DFT results

- free-standing (100) slab of monoclinic (P21/c) Hf<sub>0.5</sub>Zr<sub>0.5</sub>O<sub>2</sub> with 3 cation layers, clean surfaces, Hf and Zr occupying alternate lattice planes: r²SCAN+rVV10 (remark: not checked against measurements; it may have no barrier to the lower form; only metastable) effective coordination number in cation layer 1 (counted from the face with the higher vacuum level) 5.3, effective coordination number in cation layer 2 (counted from the face with the higher vacuum level) 6.6, effective coordination number in cation layer 3 (counted from the face with the higher vacuum level) 4.5
- free-standing (-101) slab of monoclinic (P21/c) HfO<sub>2</sub> with 12 cation layers, unpassivated: r²SCAN+rVV10 (remark: not checked against measurements) effective coordination number in cation layer 1 (counted from the surface, mean of both faces) 5.0, effective coordination number in cation layer 2 (counted from the surface, mean of both faces) 6.8, effective coordination number in cation layer 3 (counted from the surface, mean of both faces) 6.7, effective coordination number in cation layer 4 (counted from the surface, mean of both faces) 6.8, effective coordination number in cation layer 5 (counted from the surface, mean of both faces) 6.8, effective coordination number in cation layer 6 (counted from the surface, mean of both faces) 6.8
- substrate-free ZrO<sub>2</sub> film with a thickness of 6 cation layers, cut parallel to the (001) plane of the polar Pca21 crystal, bulk polarization along c, both surfaces with 1 HF adsorbed apiece per 27 Å² cell, surface polarity assigned as cleaved: r²SCAN+rVV10 (remark: not checked against measurements; the film left that phase as it relaxed, and what it became depends on the search) effective coordination number in cation layer 1 (counted from the polarization's positive face) 5.9, effective coordination number in cation layer 2 (counted from the polarization's positive face) 6.7, effective coordination number in cation layer 3 (counted from the polarization's positive face) 6.7, effective coordination number in cation layer 4 (counted from the polarization's positive face) 6.7, effective coordination number in cation layer 5 (counted from the polarization's positive face) 6.6, effective coordination number in cation layer 6 (counted from the polarization's positive face) 6.1